Calculated properties

Within PBEsol, BeCd<sub>2</sub>HgS<sub>4</sub> (Pmm2) is found to have an atomic volume of 21.8 A^3/atom.